First-principles data

* Ga10NiLa2(116) slab (I4/mmm, #139), Ga termination above 3 Ga: r2SCAN direction-averaged surface stress (tensile positive) 2.8 N/m
* MoRuP (Pnma), (001) surface, ending in Mo over P: r2SCAN direction-averaged surface stress (tensile positive) 0.4 N/m
* Ir5Co4(010) slab (Immm, #71), Co2Ir termination above 3 Ir: r2SCAN direction-averaged surface stress (tensile positive) 1.1 N/m
* InAgBaGe2(001) slab (I-4m2, #119), half a plane of Ba termination above Ge: r2SCAN direction-averaged surface stress (tensile positive) 2.1 N/m
* Sc3O(10-10) slab (P6_3/mcm, #193), Sc termination above ScO: r2SCAN direction-averaged surface stress (tensile positive) 2.0 N/m
* Ba2AgTeO6 (I4/m), (112) surface, ending in O over O and O: r2SCAN direction-averaged surface stress (tensile positive) 0.5 N/m
* HfYLa2As4(001) slab (P2/m, #10), half a plane of La termination above 2 As: r2SCAN+rVV10 direction-averaged surface stress (tensile positive) 0.8 N/m
* Zn2LaBaGe2(10-11) slab (P-3m1, #164), half a plane of La termination above Zn: r2SCAN direction-averaged surface stress (tensile positive) 0.5 N/m
* alpha-VIr (Cmmm), (010) surface, ending in half a plane of V over Ir: r2SCAN direction-averaged surface stress (tensile positive) 1.5 N/m
* Fe3Al2Si3 (P-1), (010) surface, ending in Si over Al: r2SCAN direction-averaged surface stress (tensile positive) 2.6 N/m
* Hf2Pd2InSb (I-42d), (100) surface, ending in half a plane of Pd over Hf2InSb: r2SCAN direction-averaged surface stress (tensile positive) 1.8 N/m
* AlCu7(110) slab (Fm-3m, #225), half a plane of Cu termination above Cu3Al: r2SCAN direction-averaged surface stress (tensile positive) 1.7 N/m